r2SCAN + Boltzmann transport with electron-phonon scattering run on fluorite-type Ga₂Au (remark: this method missed its lab check on Hall coefficients for a constant mean free path) finished: ordinary R_H (295 K, B → 0) = 1.24 ×10⁻¹⁰ m³/C, 295 K carrier Hall mobility (phonon scattering only) = 12 cm²/(V s)
HSE06 + Boltzmann transport with a constant mean free path run on cubic SnCuLi₂ (space group F-43m), structure optimized with r2SCAN (remark: the same calculation in r2SCAN missed its lab check) finished: ordinary R_H (295 K, B → 0) = 2.16 ×10⁻¹⁰ m³/C
r2SCAN + SOC + Boltzmann transport with a constant relaxation time run on HfCuGa (space group P63/mmc), r2SCAN structure (remark: the same calculation in r2SCAN missed its lab check on Hall coefficients for a constant mean free path; the lattice has imaginary phonons at 295 K in one or more functionals) finished: weak-field ordinary Hall coefficient at 295 K with the magnetic field along the a axis = 0.298 ×10⁻¹⁰ m³/C, ordinary weak-field Hall coefficient at 295 K with the field along the c axis (negative for electron-like carriers) = 5.18 ×10⁻¹⁰ m³/C, orientationally averaged weak-field ordinary Hall coefficient at 295 K = 1.93 ×10⁻¹⁰ m³/C
r2SCAN + SOC + Boltzmann transport with a constant relaxation time run on tetragonal Cu₂MgY₂ (space group P4/mbm), structure optimized with r2SCAN (remark: the same calculation in r2SCAN missed its lab check on Hall coefficients for a constant mean free path; the mean Hall coefficient's sign depends on the scattering that is assumed) finished: weak-field ordinary Hall coefficient at 295 K with the magnetic field along the a axis = 0.666 ×10⁻¹⁰ m³/C, ordinary weak-field Hall coefficient at 295 K with the field along the c axis (negative for electron-like carriers) = 0.940 ×10⁻¹⁰ m³/C, orientationally averaged weak-field ordinary Hall coefficient at 295 K = 0.757 ×10⁻¹⁰ m³/C
PBEsol + Boltzmann transport with a constant mean free path run on Td-IrNbTe₄ (space group Pmn2₁), r2SCAN-optimized geometry with lattice parameters a < b < c (remark: the same calculation in r2SCAN missed its lab check; without dispersion, so weakly bound layers or chains may lie too far apart; so anisotropic that a polycrystal's value can lie far from the mean) finished: weak-field ordinary Hall coefficient at 295 K with the magnetic field along the a axis = 55.5 ×10⁻¹⁰ m³/C, normal Hall coefficient at 295 K (low field along b, negative for n-type conduction) = 75.3 ×10⁻¹⁰ m³/C, ordinary weak-field Hall coefficient at 295 K with the field along the c axis (negative for electron-like carriers) = -145 ×10⁻¹⁰ m³/C, orientationally averaged weak-field ordinary Hall coefficient at 295 K = -4.71 ×10⁻¹⁰ m³/C
HSE06 + Boltzmann transport with a constant relaxation time run on Ag2ScAl (space group Fm-3m), r2SCAN structure (remark: the same calculation in r2SCAN missed its lab check on Hall coefficients for a constant mean free path) finished: ordinary R_H (295 K, B → 0) = 0.450 ×10⁻¹⁰ m³/C
RPBE + Boltzmann transport with electron-phonon scattering run on L12 Ag₃Mg (remark: the same calculation in r2SCAN missed its lab check on Hall coefficients for a constant mean free path) finished: ordinary R_H (295 K, B → 0) = -0.619 ×10⁻¹⁰ m³/C, 295 K carrier Hall mobility (phonon scattering only) = 19 cm²/(V s)
HSE06 + Boltzmann transport with a constant mean free path run on filled beta-Mn-type Pd₂Mo₃N, structure optimized with r2SCAN (remark: the same calculation in r2SCAN missed its lab check; the mean Hall coefficient's sign depends on the scattering that is assumed) finished: ordinary R_H (295 K, B → 0) = 11.8 ×10⁻¹⁰ m³/C
PBEsol + Boltzmann transport with a constant relaxation time run on α-Zr, structure optimized with r2SCAN (remark: the same calculation in r2SCAN missed its lab check on Hall coefficients for a constant mean free path) finished: weak-field ordinary Hall coefficient at 295 K with the magnetic field along the a axis = -1.96 ×10⁻¹⁰ m³/C, ordinary weak-field Hall coefficient at 295 K with the field along the c axis (negative for electron-like carriers) = 3.56 ×10⁻¹⁰ m³/C, orientationally averaged weak-field ordinary Hall coefficient at 295 K = -0.118 ×10⁻¹⁰ m³/C
LAK + Boltzmann transport with a constant relaxation time run on SrPd2P2 (space group I4/mmm), r2SCAN structure (remark: the same calculation in r2SCAN missed its lab check on Hall coefficients for a constant mean free path; the mean Hall coefficient's sign depends on the scattering that is assumed) finished: weak-field ordinary Hall coefficient at 295 K with the magnetic field along the a axis = -0.406 ×10⁻¹⁰ m³/C, ordinary weak-field Hall coefficient at 295 K with the field along the c axis (negative for electron-like carriers) = 0.334 ×10⁻¹⁰ m³/C, orientationally averaged weak-field ordinary Hall coefficient at 295 K = -0.160 ×10⁻¹⁰ m³/C
r2SCAN + SOC + Boltzmann transport with a constant relaxation time run on cubic SnLu₃C (space group Pm-3m), structure optimized with r2SCAN (remark: the same calculation in r2SCAN missed its lab check on Hall coefficients for a constant mean free path) finished: ordinary R_H (295 K, B → 0) = -6.83 ×10⁻¹⁰ m³/C
PBEsol + Boltzmann transport with a constant relaxation time run on monoclinic Au₂Ca₅ (space group C2/c), structure optimized with r2SCAN, axes chosen so that a > c > b (remark: the same calculation in r2SCAN missed its lab check on Hall coefficients for a constant mean free path; the mean Hall coefficient's sign depends on the scattering that is assumed) finished: orientationally averaged weak-field ordinary Hall coefficient at 295 K = 0.026 ×10⁻¹⁰ m³/C
LAK + Boltzmann transport with a constant relaxation time run on Nb5Se4 (space group I4/m), r2SCAN structure (remark: the same calculation in r2SCAN missed its lab check on Hall coefficients for a constant mean free path) finished: weak-field ordinary Hall coefficient at 295 K with the magnetic field along the a axis = -1.68 ×10⁻¹⁰ m³/C, ordinary weak-field Hall coefficient at 295 K with the field along the c axis (negative for electron-like carriers) = -5.98 ×10⁻¹⁰ m³/C, orientationally averaged weak-field ordinary Hall coefficient at 295 K = -3.11 ×10⁻¹⁰ m³/C
PBEsol + Boltzmann transport with a constant mean free path run on MoSi2-type CuHf₂, structure optimized with r2SCAN (remark: the same calculation in r2SCAN missed its lab check; a component's sign depends on the scattering that is assumed) finished: weak-field ordinary Hall coefficient at 295 K with the magnetic field along the a axis = -4.98 ×10⁻¹⁰ m³/C, ordinary weak-field Hall coefficient at 295 K with the field along the c axis (negative for electron-like carriers) = -2.00 ×10⁻¹⁰ m³/C, orientationally averaged weak-field ordinary Hall coefficient at 295 K = -3.98 ×10⁻¹⁰ m³/C
PBEsol + Boltzmann transport with a constant mean free path run on trigonal Ti₆O (space group P-31m), structure optimized with r2SCAN (remark: the same calculation in r2SCAN missed its lab check; the mean Hall coefficient's sign depends on the scattering that is assumed; so anisotropic that a polycrystal's value can lie far from the mean) finished: weak-field ordinary Hall coefficient at 295 K with the magnetic field along the a axis = -0.667 ×10⁻¹⁰ m³/C, ordinary weak-field Hall coefficient at 295 K with the field along the c axis (negative for electron-like carriers) = 4.95 ×10⁻¹⁰ m³/C, orientationally averaged weak-field ordinary Hall coefficient at 295 K = 1.21 ×10⁻¹⁰ m³/C
LAK + Boltzmann transport with a constant relaxation time run on orthorhombic PtLi₂H₂ (space group Immm), r2SCAN-optimized geometry with lattice parameters a < b < c (remark: the same calculation in r2SCAN missed its lab check on Hall coefficients for a constant mean free path; the mean Hall coefficient's sign depends on the scattering that is assumed; so anisotropic that a polycrystal's value can lie far from the mean; numerically unsure, as it hardly conducts in one direction) finished: weak-field ordinary Hall coefficient at 295 K with the magnetic field along the a axis = -0.085 ×10⁻¹⁰ m³/C, normal Hall coefficient at 295 K (low field along b, negative for n-type conduction) = 6.50 ×10⁻¹⁰ m³/C, ordinary weak-field Hall coefficient at 295 K with the field along the c axis (negative for electron-like carriers) = -0.763 ×10⁻¹⁰ m³/C, orientationally averaged weak-field ordinary Hall coefficient at 295 K = 1.89 ×10⁻¹⁰ m³/C
r2SCAN + Boltzmann transport with a constant relaxation time run on B2 BeRh, structure optimized with r2SCAN (remark: this method missed its lab check on Hall coefficients for a constant mean free path) finished: ordinary R_H (295 K, B → 0) = 1.11 ×10⁻¹⁰ m³/C
LAK + Boltzmann transport with a constant relaxation time run on orthorhombic NiLaSi₂ (space group Cmcm), r2SCAN-optimized geometry with lattice parameters c < a < b (remark: the same calculation in r2SCAN missed its lab check on Hall coefficients for a constant mean free path; so anisotropic that a polycrystal's value can lie far from the mean) finished: weak-field ordinary Hall coefficient at 295 K with the magnetic field along the a axis = 3.01 ×10⁻¹⁰ m³/C, normal Hall coefficient at 295 K (low field along b, negative for n-type conduction) = 0.479 ×10⁻¹⁰ m³/C, ordinary weak-field Hall coefficient at 295 K with the field along the c axis (negative for electron-like carriers) = 3.23 ×10⁻¹⁰ m³/C, orientationally averaged weak-field ordinary Hall coefficient at 295 K = 2.24 ×10⁻¹⁰ m³/C
PBEsol + Boltzmann transport with electron-phonon scattering run on beta1-ZnPd (remark: the same calculation in r2SCAN missed its lab check on Hall coefficients for a constant mean free path; so anisotropic that a polycrystal's value can lie far from the mean) finished: weak-field ordinary Hall coefficient at 295 K with the magnetic field along the a axis = 0.099 ×10⁻¹⁰ m³/C, ordinary weak-field Hall coefficient at 295 K with the field along the c axis (negative for electron-like carriers) = 1.40 ×10⁻¹⁰ m³/C, orientationally averaged weak-field ordinary Hall coefficient at 295 K = 0.533 ×10⁻¹⁰ m³/C, phonon-limited Hall mobility at 295 K from direction-averaged transport coefficients = 15 cm²/(V s)
HSE06 + Boltzmann transport with a constant relaxation time run on fluorite-type ScH2 (space group Fm-3m), r2SCAN structure (remark: the same calculation in r2SCAN missed its lab check on Hall coefficients for a constant mean free path) finished: ordinary R_H (295 K, B → 0) = 0.079 ×10⁻¹⁰ m³/C
LAK + Boltzmann transport with a constant relaxation time run on LaTe3 (space group Cmcm), r2SCAN structure, axes a < c < b (remark: the same calculation in r2SCAN missed its lab check on Hall coefficients for a constant mean free path; without dispersion, so weakly bound layers or chains may lie too far apart; may not be converged; so anisotropic that a polycrystal's value can lie far from the mean; numerically unsure, as it hardly conducts in one direction) finished: weak-field ordinary Hall coefficient at 295 K with the magnetic field along the a axis = -19.3 ×10⁻¹⁰ m³/C, normal Hall coefficient at 295 K (low field along b, negative for n-type conduction) = 0.640 ×10⁻¹⁰ m³/C, ordinary weak-field Hall coefficient at 295 K with the field along the c axis (negative for electron-like carriers) = -18.4 ×10⁻¹⁰ m³/C, orientationally averaged weak-field ordinary Hall coefficient at 295 K = -12.4 ×10⁻¹⁰ m³/C
r2SCAN + SOC + Boltzmann transport with a constant mean free path run on Ba2Nb5O9 (space group P4/mmm), r2SCAN structure (remark: the same calculation in r2SCAN missed its lab check; so anisotropic that a polycrystal's value can lie far from the mean) finished: weak-field ordinary Hall coefficient at 295 K with the magnetic field along the a axis = -3.00 ×10⁻¹⁰ m³/C, ordinary weak-field Hall coefficient at 295 K with the field along the c axis (negative for electron-like carriers) = -4.10 ×10⁻¹⁰ m³/C, orientationally averaged weak-field ordinary Hall coefficient at 295 K = -3.37 ×10⁻¹⁰ m³/C
r2SCAN + SOC + Boltzmann transport with a constant relaxation time run on RbCu4Se3 (space group P4/mmm), r2SCAN structure (remark: the same calculation in r2SCAN missed its lab check on Hall coefficients for a constant mean free path; so anisotropic that a polycrystal's value can lie far from the mean) finished: weak-field ordinary Hall coefficient at 295 K with the magnetic field along the a axis = 11.5 ×10⁻¹⁰ m³/C, ordinary weak-field Hall coefficient at 295 K with the field along the c axis (negative for electron-like carriers) = 3.51 ×10⁻¹⁰ m³/C, orientationally averaged weak-field ordinary Hall coefficient at 295 K = 8.85 ×10⁻¹⁰ m³/C
HSE06 + Boltzmann transport with a constant mean free path run on BaAu2Sb2 (space group P21/m), r2SCAN structure, axes b < a < c (remark: the same calculation in r2SCAN missed its lab check; without dispersion, so weakly bound layers or chains may lie too far apart; so anisotropic that a polycrystal's value can lie far from the mean) finished: orientationally averaged weak-field ordinary Hall coefficient at 295 K = 3.83 ×10⁻¹⁰ m³/C